1. layered hexagonal GaN alloyed with Li and Hf (2.08% and 4.17% of the cation sublattice, respectively), flat layers imposed, σ = 0, single SQS configuration, Ga45Hf2LiN48: r²SCAN+rVV10 (remark: not checked against measurements) a 3.320 Å, cell parameter c 4.698 Å
2. Te on Si's site near the interface of pseudomorphic Si0.75Ge0.25 on Si(001), Δz = 2.0 Å into Si from interface 1, site with coordination 4 (all Si): HISS (remark: one site in one model; the same calculation in HSE06 missed its lab check) thermodynamic charge transition level ε(+2/+1) referenced to the Si0.75Ge0.25 valence band maximum 0.73 eV, thermodynamic charge transition level ε(+1/0) referenced to the Si0.75Ge0.25 valence band maximum 1.00 eV
3. O_i defect in amorphous Ga-Zn oxide, cation ratio Ga:Zn = 1:2, charge -2, as an oxide ion, with O bonded to Ga at 1.92 Å, Ga at 2.02 Å, Zn at 2.02 Å, Ga at 2.10 Å: DFT-r2SCAN (remark: a learned potential made the glass) highest harmonic vibrational frequency of the defect atoms (host fixed) 540 1/cm, Bader partial charge on that oxygen -1.34 e
4. HfO2:(Ca,Mo) in the polar Pca2₁ phase, on 3.12% and 3.12% of cation sites respectively, σ = 0, single SQS configuration, Hf30CaMoO64: DFT-r2SCAN ε_r^S (static, mean) 23.2, ε_11^S (static, a = long axis) 20.3, constant-strain static dielectric constant, b-axis component 25.0, static dielectric constant along the polar c axis at fixed strain 24.3
5. monoclinic hafnia, Nb_Hf-H_i complex, net spin moment: 1 μB for charge +1, 0 μB for charge 0, metastable defect configuration for charge +1: DFT-r2SCAN (remark: a lower electronic state was found; such energies were too low in their lab check) vertical absorption energy for exciting an electron from the defect at charge 0 to the conduction band 4.41 eV
6. elementary step CH3CH2OH(ad) → CH3CH2O(ad) + H(ad) on acac-modified Rh(111) (ligand density 1.9 nm⁻²), 1.57 nm² cell, acac: acetylacetonate: harmonic transition-state theory on r²SCAN+rVV10//rev-vdW-DF2 (remark: the same calculation in rev-vdW-DF2 missed its lab check on clean surfaces' barriers; the barrier may be too high, as the path starts above the reactants' lowest state; any barrier to entering the layer is left out; the slab's lower magnetic state isn't used) decadic logarithm of the reactive sticking coefficient at 300 °C in the absence of blocking by the layer -2.1
7. SiH4* → SiH3* + H* step on Ni/Si-terminated NiSi(111) carrying 1.3 preadsorbed N,N'-diisopropylacetamidinate (iPr-amd) ligands per nm², 1.54 nm² cell, iPr-amd: N,N'-diisopropylacetamidinate: harmonic transition-state theory on rev-vdW-DF2 (remark: this method missed its lab check on clean surfaces' barriers; no saddle was found on the path) 300 °C reverse rate constant per site at unit coverages, log10(k/s⁻¹) 2.9
8. rutile SnO2 in P42/mnm, Ni on Sn's site, charge +1, spin 1/2, about C2v symmetry, nucleus: Sn with 6 O at 2.05 to 2.09 Å, 3.63 Å from the atom with the most spin, mean of 2 alike: PBEsol on HSE06 geometries (remark: the isotropic part lacks core polarization) Fermi contact term of the ¹¹⁹Sn hyperfine interaction 32.7 MHz, axial component b of the tin-119 hyperfine tensor (A∥ = A_iso + 2b) -0.24 MHz
9. amorphous mixed oxide of indium, gallium and zinc in the atomic proportions 2:1:3, O atom (bonded to 1 In, 1 Ga and 1 Zn; 3.25 Å from the defect) at interstitial H (charge -1; as H on metal; nearest metals Zn at 1.6 Å, In at 1.9 Å, Zn at 2.4 Å, Zn at 2.5 Å and Ga at 2.9 Å): HSE06 on r²SCAN geometries (remark: such values missed their lab check; a learned potential made the glass; usually not the lowest form at this charge) C_Q (e²qQ/h) of ¹⁷O 5.38 MHz
10. indium gallium oxide (amorphous, 1 In per 5 Ga), In atom (bonded to 4 O; to 5 O without the defect; 2.97 Å from the defect) at interstitial H (charge +1; as a hydroxyl; nearest metals Ga at 2.4 Å, Ga at 2.5 Å, Ga at 2.9 Å, In at 3.0 Å and Ga at 3.1 Å): DFT-r2SCAN (remark: not checked against measurements; a learned potential made the glass; includes a lasting rearrangement of the glass; without the cell's charged background, about 0.2 eV higher per unit of positive charge; with the core hole its sign may differ) In 1s binding energy shift in the initial-state approximation, relative to the In mean in the pristine film 0.63 eV, In 1s binding energy shift in the initial-state approximation, relative to the same atom without the defect 0.07 eV
11. Zn solute occupying a host-atom site in the Σ5 (310)/[001] symmetric tilt GB of fcc Cu, GB coverage: 1 Zn/(0.20 nm²), loading: tension along the GB normal, T: 0 K, lateral lattice: fixed, bicrystal: 40 sites, min. width: 3.6 Å, GB spacing: 12 Å: DFT-PBEsol (remark: not checked against measurements; usually a few % past an instability) ideal tensile strength (maximum normal stress) 18.6 GPa
12. α-cristobalite SiO2(101) with 4.9 single silanols per nm², band of the antisymmetric Si-O stretch of O bonded to two Si (one mode per cell) at the reacting site before the step O-SiMe3* + ZnEt2 → O-ZnEt* + SiMe3Et (earlier: SiMe3(NMe2) binds at O-H and loses NMe2 as HNMe2), 1.6 nm² cell: r²SCAN+rVV10 average interatomic distance in the bonds that stretch 1.626 Å, Cartesian spring constant between the bonded atoms along the internuclear axis 25.6 eV/Å²